- Pd(001) contact on GaAs(001) with As replaced by Sb at the interface, 1.56 × 10¹⁴ atoms per square centimeter: DFT (r2SCAN) (remark: an idealized interface; this method failed its lab check on Si and Ge) segregation energy from bulk GaAs -0.25 eV, ΔSBH for electrons (doped − undoped) 0.03 eV
- H as an interstitial at the interface of NiSi(001) on Si(001), 1.12×10¹⁴ per cm²: DFT (r2SCAN) (remark: the contact is strongly strained; an idealized interface; this method failed its lab check) interfacial segregation energy (Si bulk reference) -1.71 eV, segregation energy from bulk NiSi -1.03 eV, partitioning energy (bulk NiSi minus bulk Si) -0.68 eV
- Ti_Mo substitutional defect at the interface between MoSi₂(110) and Si(001), 1.12 × 10¹⁴ atoms per square centimeter: DFT (r2SCAN) (remark: another sort of site lies lower; an idealized interface; this method failed its lab check) segregation energy from bulk MoSi₂ -0.38 eV, ΔSBH for electrons (doped − undoped) -0.04 eV
- Pt substituting for Al at the Al(001)/Si(001) interface, 1.69 × 10¹⁴ atoms per square centimeter: hybrid DFT (HSE06) (remark: the contact is strongly strained; an idealized interface; the same calculation in r2SCAN failed its lab check) interfacial segregation energy (Al bulk reference) -0.39 eV
- Ge in place of Si at the interface of C49-TiSi2(021) on Si(110), 1.19×10¹⁴ per cm²: DFT (r2SCAN) (remark: the contact is strongly strained; an idealized interface; this method failed its lab check) interfacial segregation energy (Si bulk reference) -0.15 eV, ΔE_seg from C49-TiSi₂ -0.38 eV, dopant partition energy in C49-TiSi₂ relative to the interior of silicon 0.23 eV
- Ti_Pt substitutional defect at the interface between PtSi(001) and Si(001), 0.84 × 10¹⁴ atoms per square centimeter: hybrid DFT (HSE06) (remark: an idealized interface; the same calculation in r2SCAN failed its lab check) segregation energy from bulk PtSi -0.93 eV, ΔSBH for electrons (doped − undoped) -0.12 eV
- substitutional Tl on Ge or Si sites at the Si/Si₀.₇₅Ge₀.₂₅(001) heterointerface, 0.83 × 10¹⁴ atoms per square centimeter: DFT (r2SCAN) (remark: the alloy is an ordered stand-in) segregation energy from bulk Si₀.₇₅Ge₀.₂₅ 0.02 eV, interfacial segregation energy (Si bulk reference) -0.09 eV
- Si→Ge substitution at the Y₃Si₅(0001)/Si(111) junction interface, 0.65 × 10¹⁴ atoms per square centimeter: DFT (r2SCAN) (remark: an idealized interface; this method failed its lab check) interfacial segregation energy (Si bulk reference) -0.15 eV, segregation energy from bulk Y₃Si₅ -0.01 eV, ΔSBH for electrons (doped − undoped) 0.00 eV
- Al substituting for In at the TiN(001)/InP(001) interface, 1.43 × 10¹⁴ atoms per square centimeter: hybrid DFT (HSE06) (remark: an idealized interface; the same calculation in r2SCAN failed its lab check on Si and Ge) segregation energy from bulk InP -0.20 eV
- chlorine in an interstitial site at the Si(111)/C49-TiSi₂(131) interface, 1.3 × 10¹⁴ atoms per square centimeter: hybrid DFT (HSE06) (remark: another sort of site lies lower; a lone dopant may differ; an idealized interface; the same calculation in r2SCAN failed its lab check) interfacial segregation energy (Si bulk reference) -2.36 eV, ΔE_seg from C49-TiSi₂ -5.67 eV, dopant partition energy in C49-TiSi₂ relative to the interior of silicon 3.31 eV, ΔSBH for electrons (doped − undoped) -0.47 eV
- Er-for-Ni substitution at the NiSi/Si interface, NiSi(010) ∥ Si(001), 1.69×10¹⁴ cm⁻²: hybrid DFT (HSE06) (remark: another sort of site lies lower; a lone dopant may differ; an idealized interface; the same calculation in r2SCAN failed its lab check) segregation energy from bulk NiSi -2.11 eV
- S in place of Ge or Si at the interface of Si0.75Ge0.25 on Si(001), 0.84×10¹⁴ per cm²: DFT (r2SCAN) (remark: the alloy is an ordered stand-in) interfacial segregation energy (Si bulk reference) -0.09 eV, segregation energy from bulk Si₀.₇₅Ge₀.₂₅ 0.02 eV
- interstitial hydrogen at the interface of GaP grown on (001)-oriented silicon, 1.69 × 10¹⁴ atoms per square centimeter: hybrid DFT (HSE06) interfacial segregation energy (Si bulk reference) -0.07 eV, segregation energy from bulk GaP -0.34 eV, partitioning energy (bulk GaP minus bulk Si) 0.27 eV
- Pt_Ni substitutional defect at the interface between NiSi(010) and Si(001), 1.69 × 10¹⁴ atoms per square centimeter: DFT (r2SCAN) (remark: an idealized interface; this method failed its lab check) segregation energy from bulk NiSi -0.53 eV, ΔSBH for electrons (doped − undoped) -0.02 eV
- Au(001) contact on GaAs(001) with Ga replaced by In at the interface, 1.56 × 10¹⁴ atoms per square centimeter: hybrid DFT (HSE06) (remark: an idealized interface; the same calculation in r2SCAN failed its lab check on Si and Ge) segregation energy from bulk GaAs -0.31 eV
- As in place of Si at the interface of SiO2 on Si(001), rough model, 0.84×10¹⁴ per cm²: DFT (r2SCAN) (remark: another sort of site lies lower; a nearly equal site gives another shift; an idealized interface; this method failed its lab check) interfacial segregation energy (Si bulk reference) -0.04 eV
- substitutional Zn on Ge or Si sites at the Si/Si₀.₇₅Ge₀.₂₅(001) heterointerface, 0.83 × 10¹⁴ atoms per square centimeter: DFT (r2SCAN) (remark: the alloy is an ordered stand-in) segregation energy from bulk Si₀.₇₅Ge₀.₂₅ 0.01 eV, interfacial segregation energy (Si bulk reference) -0.22 eV
- Pd substituting for Co at the sevenfold-coordinated CoSi₂(001)/Si(001) interface, 1.69 × 10¹⁴ atoms per square centimeter: hybrid DFT (HSE06) (remark: the contact is strongly strained; an idealized interface; the same calculation in r2SCAN failed its lab check) segregation energy from bulk CoSi₂ -0.70 eV
- Ga in place of Ge or Si at the interface of Si0.5Ge0.5 on Si(110), 1.19×10¹⁴ per cm²: hybrid DFT (HSE06) (remark: the alloy is an ordered stand-in) interfacial segregation energy (Si bulk reference) -0.29 eV, segregation energy from bulk Si₀.₅Ge₀.₅ 0.04 eV, partitioning energy (bulk Si₀.₅Ge₀.₅ minus bulk Si) -0.33 eV
- As in place of P at the interface of In0.5Al0.5P on In0.5Ga0.5P(001), 0.78×10¹⁴ per cm²: DFT (r2SCAN) segregation energy from bulk In₀.₅Ga₀.₅P 0.00 eV, segregation energy from bulk In₀.₅Al₀.₅P -0.05 eV, band offset shift (In₀.₅Al₀.₅P − In₀.₅Ga₀.₅P) 0.00 eV
- substitutional Ge on the Ga site at the As-terminated Al(001)/GaAs(001) interface, 1.56 × 10¹⁴ atoms per square centimeter: DFT (r2SCAN) (remark: the reference site may not be converged; an idealized interface; this method failed its lab check on Si and Ge) segregation energy from bulk GaAs -0.61 eV
- Sb_Si substitutional defect at the C54 TiSi₂(111)/Si(001) interface, 1.12 × 10¹⁴ atoms per square centimeter: hybrid DFT (HSE06) (remark: the reference site may not be converged; an idealized interface; the same calculation in r2SCAN failed its lab check) interfacial segregation energy (Si bulk reference) -1.07 eV, E_seg (bulk C54-TiSi₂ → interface) -1.05 eV, ΔE(Si → C54-TiSi₂) for the dopant, bulk to bulk -0.02 eV
- P in place of Si at the interface of HfSi2(010) on Si(001), 0.42×10¹⁴ per cm²: DFT (r2SCAN) (remark: the contact is strongly strained; an idealized interface; this method failed its lab check) interfacial segregation energy (Si bulk reference) -0.77 eV, segregation energy from bulk HfSi₂ -0.22 eV
- interfacial B on Si lattice sites at the Ag(111)/Si(111) contact, 1.95 × 10¹⁴ atoms per square centimeter: hybrid DFT (HSE06) (remark: a nearly equal site gives another shift; an idealized interface; the same calculation in r2SCAN failed its lab check) interfacial segregation energy (Si bulk reference) -0.45 eV, ΔSBH for electrons (doped − undoped) -0.10 eV
- nickel in an interstitial site at the interface between SiO₂ and Si(001), rough-interface model, 0.42 × 10¹⁴ atoms per square centimeter: DFT (r2SCAN) (remark: an idealized interface; this method failed its lab check) interfacial segregation energy (Si bulk reference) -0.17 eV, upward shift of the SiO₂ band edges relative to silicon caused by the dopant 0.00 eV
- Cl interstitial at the Mo(110)/4H-SiC(0001) interface, 1.22 × 10¹⁴ atoms per square centimeter: hybrid DFT (HSE06) (remark: another sort of site lies lower; the contact is strongly strained; an idealized interface; the same calculation in r2SCAN failed its lab check on Si and Ge) interfacial segregation energy (Mo bulk reference) -4.97 eV
- Au(001) contact on InP(001) with P replaced by As at the interface, 1.43 × 10¹⁴ atoms per square centimeter: DFT (r2SCAN) (remark: an idealized interface; this method failed its lab check on Si and Ge) segregation energy from bulk InP -0.05 eV, ΔSBH for electrons (doped − undoped) 0.00 eV
- Y substituting for Co at the sevenfold-coordinated CoSi₂(001)/Si(001) interface, 0.84 × 10¹⁴ atoms per square centimeter: DFT (r2SCAN) (remark: another sort of site lies lower; the contact is strongly strained; an idealized interface; this method failed its lab check) segregation energy from bulk CoSi₂ -4.72 eV
- H as an interstitial at the interface of In0.5Al0.5P on In0.5Ga0.5P(001), 1.55×10¹⁴ per cm²: DFT (r2SCAN) segregation energy from bulk In₀.₅Ga₀.₅P 0.02 eV, segregation energy from bulk In₀.₅Al₀.₅P -0.08 eV, dopant energy in bulk In₀.₅Al₀.₅P relative to bulk In₀.₅Ga₀.₅P 0.10 eV, band offset shift (In₀.₅Al₀.₅P − In₀.₅Ga₀.₅P) -0.02 eV
- Ir in place of Ni at the interface of NiSi(001) on Si(001), 0.56×10¹⁴ per cm²: DFT (r2SCAN) (remark: the contact is strongly strained; an idealized interface; this method failed its lab check) segregation energy from bulk NiSi -0.09 eV
- Te substituting for Ge or Si at the SiO₂/Si₀.₇₅Ge₀.₂₅(001) interface, 0.83 × 10¹⁴ atoms per square centimeter: DFT (r2SCAN) (remark: another sort of site lies lower; an idealized interface; this method failed its lab check) segregation energy from bulk Si₀.₇₅Ge₀.₂₅ -0.22 eV, upward shift of the SiO₂ band edges relative to those of Si₀.₇₅Ge₀.₂₅ caused by the dopant 0.13 eV
- substitutional Tl impurity (Ge or Si site) at the Si₀.₅Ge₀.₅-on-Si(110) interface, 1.19 × 10¹⁴ atoms per square centimeter: hybrid DFT (HSE06) (remark: the alloy is an ordered stand-in) interfacial segregation energy (Si bulk reference) -0.25 eV, segregation energy from bulk Si₀.₅Ge₀.₅ 0.02 eV, partitioning energy (bulk Si₀.₅Ge₀.₅ minus bulk Si) -0.27 eV